Computed values

Sn at the Σ11 (113)[1-10] symmetric tilt grain boundary in fcc Rh, one solute atom per 0.84 nm² | RPBE (remark: the same calculation in r2SCAN missed its lab check) | lowest segregation energy, referenced to a substitutional site in bulk Rh (negative values favour segregation): -0.27 eV